Simulation summary

* Ru<sub>3</sub>CuAl<sub>2</sub> (space group P-3m1): PBEsol bulk modulus K 227 GPa
* AgCu<sub>2</sub>MnSe<sub>4</sub> (space group I-42m): PBEsol bulk modulus K 70 GPa
* ordered CsFeI<sub>2.5</sub>Br<sub>0.5</sub> (space group Cm): r²SCAN bulk modulus K 9 GPa
* Na3LiH4Se4 (space group P2): HSE06 bulk modulus K 13 GPa